Simulation summary

Compound	Space group	Case	Theory	Remark	Result	measured
monoclinic Ta<sub>2</sub>HfSe<sub>4</sub>	C2/m, #12	-	PET-OMat-S (machine-learned potential)	-	volume 21 Å³ per atom	-
rhombohedral Co<sub>3</sub>VSe<sub>6</sub>	R-3, #148	-	PBEsol+DMFT	-	largest lasting moment of a d shell in the paramagnet 1.784 μB; largest instantaneous moment of a d shell 2.324 μB	-
cubic Au<sub>2</sub>Nb	Fd-3m, #227	-	PET-OMat-S (machine-learned potential)	-	shear modulus (Hill average) 36.83 GPa; Young's modulus (Hill average) 102.0 GPa; elastic constant C11 222.0 GPa; elastic constant C12 109.6 GPa; elastic constant C44 27.58 GPa; Poisson's ratio (Hill average) 0.384	-
monoclinic NiCoTi<sub>2</sub>Si<sub>4</sub>	Pm, #6	-	HSE06	-	volume 13 Å³ per atom	-
In3Ga3PSb5	Pmm2	-3.6% biaxial strain in the (001) plane, other dimensions held	r2SCAN	-	density of states within about 0.4 eV of the Fermi level 0.354 states/eV per atom; mean in-plane stress, positive in tension -5.134 GPa	-
tetragonal InAgAuCu	I-4m2, #119	P = 6 GPa	SCAN	-	density of states within about 0.4 eV of the Fermi level 0.229 states/eV per atom	-
TaW3Cu2	Cmmm	-3% uniaxial strain along [010]	PBEsol	-	density of states within about 0.2 eV of the Fermi level 0.648 states/eV per atom; energy relative to the unstrained cell 10.61 meV/atom; uniaxial stress, positive in tension -7.386 GPa	-
MgCdZnS3	P63mc	-	HSE12	-	calculated band gap 3.2 eV	-
monoclinic ordered In<sub>0.25</sub>Ga<sub>0.5</sub>Al<sub>0.25</sub>As	Pm, #6	+0.75% [100] uniaxial strain	PBE0@PBE	-	calculated band gap 1.6 eV	-
monoclinic Ti<sub>4</sub>Ge<sub>2</sub>SnPb	P2/m, #10	-	MS0	-	volume 19 Å³ per atom	-
tetragonal Bi<sub>2</sub>CuKO<sub>2</sub>S<sub>2</sub>	P-4m2, #115	-	rev-vdW-DF2	-	electron effective mass 0.21 electron masses	-
orthorhombic AlCo<sub>8</sub>NbTi<sub>2</sub>	Fmmm, #69	+2% (001) biaxial strain	r²SCAN-L	-	density of states within about 0.4 eV of the Fermi level 1.026 states/eV per atom	-
orthorhombic Mo<sub>2</sub>C	-	-	r2SCAN	-	calculated band gap 0.0 eV	band gap = 0 eV (alpha-Mo2C, orthorhombic, a metal, no gap)
monoclinic HgPbSrO<sub>2</sub>Cl<sub>2</sub>	Cm, #8	-	PBEsol	-	shear modulus (Hill average) 15.38 GPa; Young's modulus (Hill average) 41.27 GPa; Poisson's ratio (Hill average) 0.342; longitudinal speed of sound in a polycrystal 3.109 km/s; transverse speed of sound in a polycrystal 1.523 km/s	-
Ti2IrAl5	C2/m	-	HISS	-	bulk modulus 147 GPa	-
rhombohedral ordered Sn<sub>0.4</sub>Ge<sub>0.6</sub>Se<sub>0.6</sub>Te<sub>0.4</sub>	R-3m, #166	-	HSE06	doubtful: it includes the strain energy of another functional's geometry	formation energy -0.2 eV per atom	-